DFT (PBEsol) run on WGeSi (I4mm), B_i^0, 27-site supercell finished: DOS within ~0.4 eV of E_F = 0.232 states/eV per atom
DFT (PBE) run on AgCuAu3Sn3 (Pm), neutral Au vacancy (site 3 of 3), 32-atom cell finished: mean radial displacement of the defect's first coordination shell (positive outward) = -0.234 Å, maximum atomic displacement in the host lattice = 0.741 Å
DFT (PBEsol) run on magnesium silicon arsenide (P3m1), (11-20) surface plane, 4.0 Å slab finished: γ_surf = 0.35 J m⁻²
revPBE run on TiWO5 (Pmn21), (100) surface, 3.8 Å film finished: VBM depth below vacuum = 6.68 eV
MACE-MPA-0 (machine-learned potential) run on In4GaP3As2 (Cm), Ga_In^0 (site 1 of 4), 30-atom host supercell, chemical potentials taken from the elemental phases finished: defect formation energy = -0.22 eV
DFT (PBE) run on TaSiC2 (R3m), (11-20) surface plane, 6.4 Å slab finished: γ_surf = 1.79 J m⁻²
rigid-ion Morse (force field) run on TiGeO4 (Imm2), (100) surface, 7.4 Å film finished: γ_surf = 0.77 J m⁻²
DFT (PBEsol) run on Rh2Bi (Fm-3m) finished: DOS within ~0.4 eV of E_F = 0.487 states/eV per atom
DFT (PBEsol) run on L10 CoNi, (110) surface plane, 5.1 Å slab finished: mean nearest-neighbour (NN) spacing = 2.399 Å, film thickness measured between the outermost atomic centers = 3.375 Å, shortest interatomic distance = 2.391 Å
DFT (r2SCAN) run on cubic aluminum phosphide, (110) surface plane, 9.7 Å slab finished: electron affinity χ = 4.63 eV
DFT (PBE) run on Ca3NAs (Pnma), (001) surface plane, 10.0 Å slab finished: electron affinity χ = 0.50 eV
r2SCAN+rVV10 run on PbTe (Fm-3m), (110) surface, 18.1 Å film finished: electron affinity χ = 3.92 eV; vs experiment: PbTe (cubic, Fm-3m): electron affinity 4.6 eV (298 K)
DFT (PBE) run on B2 FeRh (Pm-3m), (110) surface, 12.8 Å film finished: magnetic moment = 2.11 μB/atom
DFT (r2SCAN) run on silica (P1), Al_Si (site 3 of 4), 1 of 16 replaced finished: net spin magnetization integrated over the cell = 1 μ_B, maximum atom-resolved spin moment = 0.315 μ_B
DFT (PBE) run on Li2Ag4SnGe (R-3m), neutral Ag-on-Ge antisite, 32-atom cell (remark: doubtful) finished: DOS within ~0.4 eV of E_F = 0.222 states/eV per atom
DFT (PBEsol) run on Al4P3N (P-43m) finished: volume = 17.4 Å³ per atom